Simulation summary

compound, space group, case, theory, result
InGa4P4Sb, Cm, -, SevenNet-l3i5 (machine-learned potential), softest optical mode frequency at q = 0 (negative if unstable) 66.06 cm⁻¹
HgCd4S5, I-4, -, Stillinger-Weber (force field), volume per atom 25 Å3/atom
Ir3Se2Te4, C2/m, +1.5% uniaxial strain along [100], r²SCAN, theoretical band gap Eg 0.0 eV
Ni3Ag, Pmm2, -, LDA, total magnetic moment per atom 0.4 μB per atom